Computed values

[HSE06-D3(BJ)//r2SCAN+rVV10] α-AlF3(01-12), five-coordinated site, ligand transfer F* + TiCl4 → Cl* + TiFCl3, which hands Cl to a top Al atom (originally bonded to 5 F), 1.92 nm² cell (remark: not checked against measurements; the ligand ends on another atom): reaction energy (from the separated reactants to the separated products) = 0.11 eV, desorption energy of the gaseous product = 0.49 eV
[RPBE//rev-vdW-DF2] dissociation of adsorbed CO2 into adsorbed CO and O on O-precovered Ru(0001) (5.9 O atoms per nm²), 1.02 nm² cell (remark: the barrier may be too high, as the path starts above the reactants' lowest state): reverse activation barrier from the separately adsorbed products = 1.57 eV, energy of the transition state relative to the gas-phase reactant = 1.35 eV
[scalar-relativistic MP2] Si + Re system (two neutral atoms in free space), lowest electronic state found, relative to the separate atoms (remark: not checked against measurements): interaction energy (0.25 Å apart) = 9806.5 eV, interaction energy (0.3 Å apart) = 6246.4 eV, interaction energy (0.6 Å apart) = 817.9 eV, interaction energy (0.7 Å apart) = 482.6 eV, interaction energy (0.8 Å apart) = 298.5 eV
[detailed balance with unit sticking on rev-vdW-DF2] AlHI2 adsorbed on the Cu(111) surface (remark: this method missed its lab check on binding energies): log10 of the desorption rate constant in s⁻¹ (200 °C) = -6.2, log10 of the desorption rate constant in s⁻¹ (300 °C) = -2.3, log10 of the desorption rate constant in s⁻¹ (400 °C) = 0.4
[binary-encounter-Bethe (BEB) theory on Hartree-Fock orbitals with an ωB97M-V threshold] gaseous SiMe3(dmae), name: (2-dimethylaminoethoxy)trimethylsilane (remark: not checked against measurements): electron-impact ionization rate coefficient (Maxwellian electrons, kT = 2 eV) = 5.1e-16 m³/s, electron-impact ionization rate coefficient (Maxwellian electrons, kT = 3 eV) = 4.1e-15 m³/s, electron-impact ionization rate coefficient (Maxwellian electrons, kT = 5 eV) = 2.9e-14 m³/s, electron-impact ionization rate coefficient (Maxwellian electrons, kT = 10 eV) = 1.6e-13 m³/s
[LAK on r2SCAN geometries] amorphous In-Ga-Zn oxide (In:Ga:Zn = 10:1:1), O atom (bonded to 2 In and 1 Ga; 3.23 Å from the defect) at an O vacancy (charge 0; the missing O was bonded to 2 In and 1 Ga; nearest metals Ga at 1.8 Å, In at 2.1 Å, In at 2.6 Å, In at 3.1 Å and In at 3.2 Å) (remark: such values missed their lab check; a learned potential made the glass; it may ionize in a larger cell): quadrupole coupling C_Q of ¹⁷O = 3.84 MHz
[optB88-vdW//rev-vdW-DF2] splitting of Ta(CO)2* into Ta(CO)* and CO* on the TaSi2(10-12) surface with silicon as the outermost layer (remark: this method puts whole depositions too far uphill; the surface itself rearranges): reaction energy (each species adsorbed separately) = -0.18 eV
[HSE] zinc-blende Si0.5Ge0.5, F(i)–V(Ge) pair, an ordered alloy, charge -2, spin 1/2, about Cs symmetry, nucleus: Si with 4 Ge at 2.40 to 2.42 Å, 6.27 Å from the atom with the most spin, mean of 2 alike: net spin on the atom (in its Voronoi cell) = 0.017 electrons, net s spin on the atom (in its PAW sphere) = 0.002 electrons, net p spin on the atom (in its PAW sphere) = 0.006 electrons